First-principles data

At the MACE-MPA-0 (machine-learned potential) level, a neutral Te vacancy in ZnTe (I-4m2) (Zn-rich chemical potentials, 32 atoms per supercell, biaxial ε_∥ = -1.2% in (001)) shows a defect formation enthalpy ΔH_f of 2.0 eV. At the GGA-PBE level, the (010) surface of nisbite (NiSb2) (film thickness 12.7 Å) shows a surface energy σ of 0.8 J m⁻². At the GGA-PBE level, Si2CGe (P3m1) shows a cell volume per atom of 16 A^3/atom. At the GGA-PBEsol level, the (110) surface of MgLu2Ga (Fm-3m) (film thickness 10.0 Å) shows an electron work function of 3.9 eV. At the GGA-PBE level, a neutral In antisite on the As site in InAs (Imm2) ((110)-oriented, in-plane biaxial strain of +2.25%, supercell size 32 atoms) shows a mean outward displacement of first-shell atoms from the defect site of 0.114 Å and a maximum displacement of a host atom from its unrelaxed position of 0.128 Å. At the PBEsol+D3(BJ) level, P replacing Te (site 1 of 2) in Cd6S3SeTe2 (P3m1) (substitution level 1/6) (remark: doubtful) shows a total magnetization of the cell of 0.236 μ_B and a largest single-site spin moment (m_max) of 0.096 μ_B. According to DFT-LDA, the (11-20) surface of GaAlNP (P3m1) (film thickness 8.9 Å) has a valence band maximum below the vacuum level of 5.3 eV. At the r²SCAN level, a neutral Ti antisite on the Pt site in half-Heusler TiPtSn (periodic cell with 24 atoms) shows a mean outward displacement of first-shell atoms from the defect site of 0.031 Å and a maximum displacement of a host atom from its unrelaxed position of 0.061 Å. According to GGA-PBE, the (010) surface of marcasite CrSb2 (film thickness 10.3 Å) (remark: not the ground state) has a density of states within about 0.2 eV of the Fermi energy of 0.612 states/eV per atom, a spin polarisation of the electronic states near the Fermi level of 39.83 % and a largest single-site spin moment (m_max) of 3.281 μ_B. According to GGA-PBEsol, TaNb2N3 (P-6m2) has a density of states within about 0.4 eV of the Fermi energy of 0.111 states/eV per atom. At the GGA-PBE level, the (110) surface of ZrTiO4 (Pmc21) (10.7 Å film) shows a valence band maximum below the vacuum level of 7.3 eV. According to PBE+D3(BJ), HfSn2S5Se (Cm) has a length of lattice vector a of 13.26 Å, a lattice parameter b of 3.670 Å, a cell length c of 8.743 Å, a density of 5.274 g cm⁻³, a mean nearest-neighbour distance of 2.574 Å and a cell angle beta (conventional cell) of 104.2 deg. At the RPBE level, a neutral Ge vacancy (next to 4 Ge) in Ge3C (P-4m2) (periodic cell with 32 atoms) shows a density of states within about 0.4 eV of the Fermi energy of 0.137 states/eV per atom. According to PET-OMat-S (machine-learned potential), cubic Na3SbSe4 (I-43m) has a polycrystalline P-wave velocity of 2.335 km/s, a transverse elastic wave velocity in the polycrystal of 0.849 km/s and a Θ_D (elastic) of 95.65 K. According to AM05, the (100) surface of PtCu5 (C2/m) (film thickness 5.2 Å) (remark: doubtful: it includes the strain energy of another functional's geometry) has a surface energy σ of 2.1 J m⁻². At the r²SCAN level, a neutral Li antisite on the Pb site (next to 13 Li and 1 Pb) in Li7Pb2 (Cmmm) (36-site supercell, μ_Pb at the Pb-rich limit) shows a defect formation enthalpy ΔH_f of 1.9 eV. According to r²SCAN, HfTa2Nb3N6 (Pm) has a density of states within about 0.4 eV of the Fermi energy of 0.269 states/eV per atom. According to PBE+D3(BJ), Sb4SSe2Te3 (Cm) has a heat of formation of -0.2 eV/atom. At the HSE06@PBE level, a (110) slab of LiAlF4 (~9 Å thick, outermost F replaced by H) shows a calculated band-gap energy of 7.1 eV. According to GGA-PBEsol, a neutral Ge antisite on the Si site in Ge2Si (Imma) (periodic cell with 30 atoms) has a calculated largest energy gap near the Fermi level of 0.361 eV and a calculated occupied-unoccupied gap of 0.361 eV. At the DFT-LDA level, the (11-20) surface of InGaPAs (R3m) (film thickness 4.1 Å) shows a surface energy σ of 0.6 J m⁻². At the DFT-LDA level, Pt2SSe2Te (P3m1) (remark: doubtful: it includes the strain energy of another functional's geometry) shows a heat of formation of -0.3 eV/atom. According to r²SCAN+SOC, Na3Sn (I4/mmm) (remark: doubtful: it includes the strain energy of another functional's geometry) has a heat of formation of -0.2 eV/atom. According to GGA-PBEsol, CaMnSn (P4/nmm) (remark: not the ground state) has a net magnetic moment μ of 1.2 μB/atom.